First-principles data

With CCSD(T)//ωB97X-D3(BJ), we obtain for the protonolysis reaction GeClF3(g) + HF(g) → GeF4(g) + HCl(g) a ΔH_rxn at 298 K of 5.8 kJ/mol.

Calculations on the reaction Hf(acac)4* → Hf vacancy + Hf(acac)4(g) at a top Hf atom (originally bonded to 6 F) on amorphous HfOF2 (1.39 nm² cell) with rev-vdW-DF2//r2SCAN+rVV10 (remark: not checked against measurements; a state may be metastable; crowded by its periodic images; one site of one small amorphous model) yield an etch product desorption energy of 2.35 eV.

With r2SCAN+rVV10, we obtain for rutile TiO2 with 1 Ti replaced by Ga and 1 by P in a supercell of 16 formula units (minimum-energy configuration among those examined, symmetry P1, at zero applied stress) (remark: not checked against measurements; the rutile cell can't hold a distortion that may lower it) an effective number of nearest neighbors around P of 4, a maximum P displacement from the ideal position of 0.62 angstrom, an average length of the bonds to gallium of 1.980 angstrom, a length of the shortest bond to any gallium atom of 1.933 angstrom, an effective number of nearest neighbors around Ga of 5.8 and a maximum Ga displacement from the ideal position of 0.05 angstrom.

Calculations on a hydroxyl's O at interstitial H (charge -1; with two electrons trapped on metals) in amorphous In-Ga-Zn-O (In:Ga:Zn = 1:1:2) with HSE06 ΔSCF on r2SCAN geometries (remark: a learned potential made the glass; without the cell's charged background, about 0.2 eV higher per unit of positive charge; most sites may ionize in a larger cell; some sites aren't minima in HSE06; most sites include a lasting rearrangement of the glass; most sites are probably less stable than at charge +1) yield an avg. ΔBE(O 1s) (33 sites, vs. mean O BE of the defect-free film) of 1.04 eV, an Eb(O 1s, lowest of 33 sites) − Eb(O 1s, defect-free film mean) of 0.10 eV, an O 1s core-level shift (CLS) from the mean O 1s BE of the defect-free film, maximum across 33 sites of 1.92 eV, a site-averaged oxygen 1s core-electron binding energy shift (ΔCEBE) for the 3 sites bonded to 1 gallium and 1 zinc atoms, relative to the oxygen mean in the defect-free film of 0.91 eV and a site-averaged oxygen 1s core-electron binding energy shift (ΔCEBE) for the 3 sites bonded to 2 indium and 1 gallium atoms, relative to the oxygen mean in the defect-free film of 1.17 eV.

With RPBE, we obtain for 2-atom iron cluster on the (111) surface of platinum (lowest-energy structure found, unreacted with the surface) (remark: the same calculation in r2SCAN+rVV10 missed its lab check) a per-atom dissociation energy of the supported cluster into isolated adatoms of -0.08 eV, a ΔE for detaching one adatom to infinite separation on the surface of -0.15 eV, an energy per metal atom referenced to the bulk phase of the metal of 0.45 eV and a binding energy per atom relative to free atoms (positive = bound) of 3.82 eV.

Calculations on the Ni_{i} defect in cubic InP [F-43m] (neutral charge state) with PBEsol (partly with r2SCAN force constants) + T-matrix (remark: not checked against measurements) yield a lowest resonant phonon-scattering frequency, sharp or broad, from the scattering phase shifts of 2.9 THz.

Calculations on the Be_{Zr} defect in ordered Hf0.5Zr0.5O2 [Cmmm] with hybrid DFT (HSE06) yield a highest stable charge state of 3 e and a lowest stable charge state of -2 e.

With DFT (r2SCAN), we obtain for N at the O site near the GaN(0001) interface with Al2O3 on top (4.6 Å into amorphous Al2O3 from interface 2 (N face, (000-1), of GaN), site bonded to 3 Al) (remark: one site in one model; the same calculation in HSE06 missed its lab check) a +1/0 trap level above the GaN valence band edge of 0.35 eV and a 0/-1 trap level above the GaN valence band edge of 1.17 eV.

With HSE06 on r2SCAN geometries, we obtain for a-SiOₓ with x = 1.75 and one extra Co atom (q = +1, cell-to-cell mean) (remark: not checked against measurements; the glass is a bond-switching model) an activation barrier for moving 10 Å from the ground-state site of 0.77 eV.

With DFT (LDA), we obtain for polar Pca2₁ HfO2 with cation-site fractions of 6.25% La and 6.25% V (0 GPa, one Hf28La2V2O64 quasirandom supercell, spatially uniform +P to −P switching, tetragonal pathway) (remark: not checked against measurements; the tetragonal structure is distorted) a ΔEsw (switching barrier) of 23.7 meV per formula unit, an energy of the switched state referenced to the as-built state, dopants staying on the same sites of -3.5 meV per formula unit and a half the switched polarization along c of 48.6 μC cm⁻².

With rev-vdW-DF2 with spin-orbit coupling, we obtain for monolayer PtSSe on monolayer SnS2, S-Pt-Se from the bottom, in AbC AbC stacking (site order bottom to top, uppercase = anion, coherently strained layers) (remark: not checked against measurements) a valence band edge Ev relative to the upper vacuum level (at fractional position 0.31 along the line from Γ to K) of -5.426 eV, a layer 1 character of the valence-band maximum (bottom layer = 1) of 15 %, a layer 2 character of the valence-band maximum (bottom layer = 1) of 85 %, a vacuum-aligned CBM at M (top-side vacuum reference) of -4.824 eV, a share of the CBM partial charge density in layer 1 from the bottom of 91 % and a share of the CBM partial charge density in layer 2 from the bottom of 9 %.

With harmonic transition-state theory on optB88-vdW//rev-vdW-DF2, we obtain for the dissociation step *CNH2 → *NH2 + *C on the (0001) facet of Ti5Si3 terminated by both Si and Ti (remark: the same calculation in rev-vdW-DF2 missed its lab check on barriers; the program warned about an electronic state; an adsorbed atom has sunk below the surface; a lower path, on which other bonds change too, may exist) a log10(k_rev/s⁻¹) at 300 °C, per site at unit coverages of -25.1.